Simulation summary

transition-state theory on optB88-vdW//r²SCAN+rVV10 predicts that the reaction O-H* + HfI4 → O-HfI3* + HI at a full inhibitor layer of trimethoxy(propyl)silane (bound by Si(nPr)(OMe)3 + H* → SiC5H13O2* + CH4O; 2.8 per nm²), less one molecule per cell, on amorphous SiO2 with 4.1 OH per nm² (1.45 nm² cell, gas at 10 Pa) (remark: not checked against measurements; one patch of a glass that a learned potential made; the slab has a lower form; with estimated vibrations) has a log10 of the net rate per site in s⁻¹ at 150 °C, ignoring competing reactions of 4.0, a log10 of the net rate per site in s⁻¹ at 250 °C, ignoring competing reactions of 3.9 and a log10 of the net rate per site in s⁻¹ at 350 °C, ignoring competing reactions of 3.9. r²SCAN+rVV10 gives the reaction O(g) → O(surface) on clean Cu(100) surface after uptake of 15.8 O atoms/nm² (1.01 nm² cell) (remark: this method missed its lab check; a rebuilt layer, which a real surface needn't reach; r2SCAN+rVV10's magnetism here may be an artefact) a mean energy change of the reaction on going from zero to this coverage of -4.43 eV. HISS predicts that a Si-centred dangling bond with O₂Si back-bonds near the interface of SiO2 on Si(001), model #2 (0.9 Å into the amorphous SiO2 from interface 1, total charge 0, reaction: Si• + HF → Si-F + H) (remark: one path at one site in one model; a route with other bond changes is lower; the released atom ends up bonded, not free; an end point may not be fully relaxed; more than one step, with one saddle converged; not checked against measurements) has a transition-state energy relative to the isolated neutral dangling bond and gas-phase HF of 0.93 eV. binary-encounter-Bethe (BEB) theory on Hartree-Fock orbitals with an ωB97M-V threshold gives gaseous Ru(NMe2) (name: (dimethylamido)ruthenium) (remark: not checked against measurements; its ionization threshold is unsure; Hartree-Fock's electronic state may differ from DFT's) an electron-impact TICS at 50 eV of 14.3 Å², an electron-impact TICS at 70 eV of 14.9 Å², an electron-impact TICS at 100 eV of 14.5 Å², an electron-impact TICS at 200 eV of 11.5 Å², an electron-impact TICS at 500 eV of 6.83 Å² and an electron-impact TICS at 1000 eV of 4.15 Å². r²SCAN-D4/SMD//B3LYP-D4 with no outer waters gives the aqueous conversion of [Pt(C2H7NO)(H2O)2]²⁺ (square planar, singlet, ligand bound by 1 alcohol OH and 1 amine N, protonated at coordinated alcohol O) to [Pt(C2H7NO)(H2O)3]²⁺ (square planar, singlet, ligand bound by 1 amine N, protonated at alcohol O) (balanced by liquid water; ligand, in any protonation state: ethanolamine) (remark: not checked against measurements) a standard ΔG at 25 °C of 3.6 kJ/mol. HSE gives interstitial F in wurtzite ZnO in P63mc a distance between F and its nearest neighbor Zn in the 0 charge state of 1.95 Å and a distance between F and its nearest neighbor Zn in the -1 charge state of 2.01 Å. scalar-relativistic r²SCAN gives a single gas-phase pair of neutral H and Si atoms (lowest electronic state found, relative to the separate atoms) (remark: not checked against measurements) an interaction energy ΔE_int at 1.2 Å of -1.790 eV. r²SCAN gives Na at the Hf position (NaHf) in m-HfO2 (net spin 1 μB at charge 0 and 0 μB at charge -1, in a metastable form at charge -1) (remark: one vibration describes it poorly; the host also self-traps holes; from an extrapolated curve; such barriers missed their lab check, and real ones can be far lower) a height of the crossing point above the initial-state minimum in the configuration coordinate diagram, hole capture at q = -1 of 0.03 eV and a Marcus hole-capture barrier, q = -1 of 0.06 eV. HSE06 on r²SCAN geometries predicts that an O atom (bonded to 3 Ga and 1 Zn; 3.69 Å from the defect) at interstitial H (charge -1; as H on metal; nearest metals Zn at 1.6 Å, Zn at 1.7 Å, In at 3.2 Å, In at 3.4 Å and Zn at 3.4 Å) in amorphous InGaZnO4 of low density (5.53 g/cm³) (remark: such values missed their lab check; a learned potential made the glass; usually not the lowest form at this charge) has a NQCC C_Q for ¹⁷O of 4.04 MHz. CCSD(T)//ωB97X-D3(BJ) predicts that the gas-phase dissociation SeO2Cl2 → SeOCl2 + O (remark: not checked against measurements) has a bond strength (BDE, 0 K) of 2.29 eV. harmonic transition-state theory on r²SCAN+rVV10//rev-vdW-DF2 gives the surface reaction CH3CNHC_ads → CH3CNC_ads + H_ads on single-crystal Ru(10-15) (remark: the same calculation in rev-vdW-DF2 missed its lab check on barriers) a base-10 logarithm of the forward reaction rate constant in s⁻¹ at 200 °C of 1.0, a base-10 logarithm of the forward reaction rate constant in s⁻¹ at 300 °C of 3.1, a base-10 logarithm of the forward reaction rate constant in s⁻¹ at 400 °C of 4.6 and a log10 of the reverse reaction rate per site in s⁻¹ at unit coverages and 300 °C of 0.4. LAK on r²SCAN geometries predicts that an In atom (bonded to 5 O; 2.51 Å from the defect) at interstitial H (charge +1; as a hydroxyl; nearest metals In at 2.5 Å, In at 2.7 Å, In at 2.8 Å, Zn at 2.8 Å and In at 2.9 Å) in amorphous phase of In-Ga-Zn-O with 2:1:2 cation stoichiometry (remark: such values missed their lab check, which had only other elements; a learned potential made the glass; includes a lasting rearrangement of the glass) has a ¹¹⁵In quadrupole coupling C_Q (eQV_zz/h) of 205 MHz. rev-vdW-DF2 gives loss of one H atom from adsorbed Nb(CH3)3Cl2 to the surface, forming Nb(CH2)(CH3)2Cl2* and H*, on Si-terminated NbSi2(10-12) (remark: this method puts whole depositions too far uphill; a bond is so stretched that an adsorbate may be little more than its pieces) a ΔE_rxn (species adsorbed separately) of -0.79 eV. r²SCAN-D4//ωB97X-D3(BJ) predicts that the gas-phase dissociative ionization e⁻ + HfF2(NMe2)2 → HfF(NMe2)2 + F⁺ + 2 e⁻ (remark: not checked against measurements) has a thermodynamic threshold energy at 0 K of 24.43 eV. scalar-relativistic ωB97M-V predicts that a single gas-phase pair of neutral Li and C atoms (lowest electronic state found, relative to the separate atoms) (remark: not checked against measurements) has an interaction energy ΔE_int at 0.05 Å of 3906.1 eV, an interaction energy ΔE_int at 0.07 Å of 2527.4 eV, an interaction energy ΔE_int at 0.1 Å of 1549.7 eV, an interaction energy ΔE_int at 0.125 Å of 1121.0 eV, an interaction energy ΔE_int at 0.15 Å of 848.1 eV and an interaction energy ΔE_int at 0.2 Å of 523.8 eV. GGA-PBEsol predicts that interstitial C at the metastable form of the coincidence interface of Al-terminated θ-CuAl2(001) with N-terminated WC-type TaN(0001) (one solute atom per 1.08 nm², matched at 3:15 surface cells, rotated by 15°, TaN strained by 0.1% and -3.7%) (remark: not checked against measurements; an idealized interface, with no sites tried inside the TaN; the clean interface may be only metastable; a lower structure may exist) has a ΔE_seg for the preferred segregation site, vs an interstitial site in bulk CuAl2 (<0 = bound) of -0.54 eV. ωB97X-D3(BJ) predicts that the TS for gas-phase activation of CH4 by Ru(CO)3 via oxidative addition to form RuH(CH3)(CO)3 (singlet path) has a length of the breaking C–H bond of 1.57 Å, a Mayer bond order for the C-H bond being cleaved of 0.33, an incipient Ru–C bond distance of 2.17 Å, a Ru–C Mayer bond order (forming bond) of 0.59, an incipient Ru–H bond distance of 1.59 Å and a Ru–H Mayer bond order (forming bond) of 0.67. LDA gives polar orthorhombic (Pca21) HfO2 with Zr on 25% of the cation sites, with the dopants filling adjacent cation planes in turn, normal to the polar phase's b axis (stress-free, Hf24Zr8O64 cell, single domain, axis 1 the long one and 3 along the polarization as counted from fluorite) (remark: not checked against measurements) an elastic stiffness constant C11 of 426 GPa, an elastic stiffness constant C22 of 413 GPa, an elastic stiffness constant C33 of 395 GPa, an elastic stiffness constant C23 of 139 GPa, an elastic stiffness constant C13 of 134 GPa and an elastic stiffness constant C12 of 172 GPa. DLPNO-CCSD(T)/CBS//B3LYP-D4 plus ωB97M-V/SMD solvation gives the aqueous cleavage of the Si-N bond of Si(NH2)(OH)2-NH2 (a cluster model of silicon nitride) by OH⁻ (3 further explicit waters, etchant at 1 mol/L, associative path) (remark: this method missed its lab check) a Gibbs free energy of the third intermediate (adduct) relative to the separated reactants at 25 °C of 5.5 kJ/mol, a free energy of the H-transfer transition state TS4 relative to the isolated reactants at 25 °C of 27.4 kJ/mol, a G_rel of the 4th intermediate (adduct, 25 °C, separated reactants as reference) of 14.3 kJ/mol, a relative Gibbs energy of intermediate 5 (adduct, 25 °C, separated reactants = 0) of 11.1 kJ/mol and a ΔG(separated reactants → product complex) at 25 °C of -48.9 kJ/mol. LDA on r²SCAN+rVV10 geometries gives Al on the Hf sublattice paired with a missing O atom at the 180° ferroelectric domain wall on (100) in polar orthorhombic (Pca2₁) Hf0.5Zr0.5O2 (with the tetragonal pattern reversed and the polar layers in register, cations ordered in planes that alternate along c, charge +1, defect at (0, 0, 0) and (-0.25, -0.25, 0.25) of the non-polar parent's cell, 3-fold O site, one defect per 51 Å² of wall, wall moving with oxygen crossing the cation plane) (remark: not checked against measurements) a barrier to domain-wall motion in the defect-free reference, same wall area of 0.138 eV. ωB97X-D3(BJ) gives gaseous Si(O)H(OH) (name: hydrido(hydroxo)oxosilicon) a net Hirshfeld charge on the Si atom of 0.60 e, a Hirshfeld charge on the terminal O atom bonded to the central Si of -0.48 e, a Hirshfeld charge on the terminal H atom bonded to the central Si of -0.03 e and a Hirshfeld charge on the hydroxyl group of -0.09 e. ωB97X-D3(BJ) gives gaseous Ru(C4H6)(CO)3⁻ (doublet, rearranged, anion of: (butadiene)tricarbonylruthenium) a zero-point energy EZP of 3.008 eV. r²SCAN+rVV10 gives layered hexagonal (held flat) GaN with Zn on 16.7% of the cation sites and Ti on 16.7% of the cation sites (stress-free, one quasi-random Ga32Zn8Ti8N48 cell) a cell volume per cation of 22.33 Å³ and a c/a lattice parameter ratio of 1.377. LAK on r²SCAN geometries gives an H atom (of a hydroxyl; nearest O at 0.991 and 1.75 Å; its O has In at 2.17 Å (which has 5 O), In at 2.23 Å (6 O)) at interstitial H (charge -1; as a hydroxyl; nearest metals In at 2.6 Å, In at 2.8 Å, Ga at 2.9 Å, Ga at 3.0 Å and Ga at 3.4 Å) in a-In-Ga-O (cation ratio In:Ga = 1:2) (remark: such values missed their lab check, which had only other elements; a learned potential made the glass; metals trap two of the electrons, and in HSE06 such forms are almost never as stable as charge +1) a ²H quadrupole coupling constant C_Q of 0.218 MHz and an asymmetry parameter η of the electric field gradient tensor of 0.06. PBE0-D3(BJ) on r²SCAN+rVV10 geometries predicts that one H2O molecule in silicon (amorphous, hydrogenated, 10 at.% H, cell formula H12Si108) (at one cell's bottleneck, in a ring of 16 Si atoms, centred 1.42 Å from the nearest atom of the undisturbed glass, closest contact H to H 1.39 Å) (remark: not checked against measurements; a learned potential made the glass; for the intact gas, which may also react with the glass; one of the path's saddles is unconfirmed, so the barrier may be too low) has a permeation energy barrier ΔE_perm (top of the easiest pathway through the glass, with the free gas as zero) of 0.94 eV and a migration barrier from the lowest-energy site to the highest saddle point on the most favorable path through the glass of 1.20 eV. optB88-vdW//rev-vdW-DF2 predicts that MoCl on Si/Mo(110) at an Si precoverage of 14.3 atoms/nm² (1.12 nm² cell) (remark: the same calculation in rev-vdW-DF2 missed its lab check on clean surfaces; the surface itself rearranges) has a formation energy relative to Mo(s), HCl(g) and H2(g) of -1.13 eV and an adsorption energy relative to that on the clean surface (positive = destabilized) of -0.26 eV. r²SCAN predicts that Ga diffusion along the Σ7 (321)[-111] symmetric tilt grain boundary in fcc Al (remark: this method missed its lab check; may depend on the cell's width) has an activation energy for migration of the Ga interstitial or interstitialcy along [-111] of 0.86 eV and an activation energy for migration of the Ga interstitial or interstitialcy along [1-45] of 0.86 eV. r²SCAN+rVV10 gives the reaction N-H* + ZrCp(NMe2)3 → N-Zr(C5H5)(NMe2)2* + HNMe2 (first ligand exchange) on β-Si3N4(0001) surface with 6.0 NH2/nm² and 6.0 NH/nm² (1.50 nm² cell) a zero-point correction to Ea from the adsorbed state of -0.10 eV, a ZPE correction to the transition state energy, referenced to the separated reactants of -0.07 eV, a ZPE correction to the adsorption energy of the unreacted adsorbed state of 0.03 eV and a change in zero-point energy from the separated reactants to the separated products of 0.00 eV. B2GP-PLYP-D3(BJ)//ωB97X-D3(BJ) predicts that dissociative electron capture by gaseous SnF3 to give SnF2⁻ and atomic fluorine (remark: not checked against measurements) has a thermodynamic threshold energy at 0 K of 1.43 eV. r²SCAN-D4/SMD//B3LYP-D4 with no outer waters gives the aqueous conversion of [Ni(C3H5O3)(H2O)4]⁺ (octahedral, triplet, ligand bound by 1 alcohol OH and 1 carboxyl O, protonated at coordinated alcohol O) to [Ni(C3H5O3)(H2O)5]⁺ (octahedral, triplet, ligand bound by 1 carboxyl O, protonated at alcohol O) (balanced by liquid water; ligand, in any protonation state: L-lactate) (remark: not checked against measurements) a standard ΔG at 25 °C of 4.0 kJ/mol. ωB97X-D3(BJ) predicts that the gas-phase protolysis Pt(MeCp)(CH3)3 + HCOOH → Pt(HCOO)(CH3)3 + MeCpH (MeCpH: 1-methylcyclopentadiene) has a Pt–C bond distance (reacting bond, first reactant) of 2.31 Å, a Mayer's bond order for the reacting platinum-carbon bond in the first-listed reactant of 1.36, a Hirshfeld atomic charge on platinum in reactant 1 of 0.49 e, a length of the hydrogen–oxygen bond that reacts in the second reactant of 0.97 Å and a BO_Mayer(H–O) of the reacting bond in reactant 2 of 0.95. DD-RSH-CAM gives La at the B position (LaB) in monoclinic Al7 B1 N8 in Cm (an ordered alloy) (remark: less sure for a partly filled d or f shell) a (+1/+2) thermodynamic transition level above the valence band edge of 0.37 eV and a (+1/+2) thermodynamic transition level below the conduction band edge of 5.54 eV.